Calculated properties

## dinickel boride (Ni2B) [I4/mcm, No. 140], at 8 gigapascals
HSE12s results
lowest optical phonon at the zone centre (negative if imaginary): 136.6 cm⁻¹

## KAlSe2O8 [C2/m, No. 12]
GGA-PBEsol results
lowest optical phonon at the zone centre (negative if imaginary): 49.77 cm⁻¹
mean electronic relative permittivity: 2.763
long-wavelength refractive index (mean over directions): 1.662

## KSc2NbO6 [C2/m]
MACE-MPA-0 (machine-learned potential) results
lowest optical phonon at the zone centre (negative if imaginary): -107.1 cm⁻¹

## lanthanum orthoantimonate (LaSbO4) [I41/a, No. 88]
GGA-PBEsol results
lowest optical phonon at the zone centre (negative if imaginary): 76.39 cm⁻¹

## YIn2GaN4 [Pmm2, No. 25]
PET-OMAD-S (machine-learned potential) results
lowest optical phonon at the zone centre (negative if imaginary): 89.25 cm⁻¹

## Pd4Au [Immm, No. 71]
HSE results
lowest optical phonon at the zone centre (negative if imaginary): 40.37 cm⁻¹

## AcLuS3 [Cmcm, No. 63], in the AcLuSe3 lattice
GGA-PBEsol results
lowest optical phonon at the zone centre (negative if imaginary): 44.47 cm⁻¹

## In4GaAsSb4 [R3m], at 4.5 GPa
GGA-PBEsol results
lowest optical phonon at the zone centre (negative if imaginary): 20.89 cm⁻¹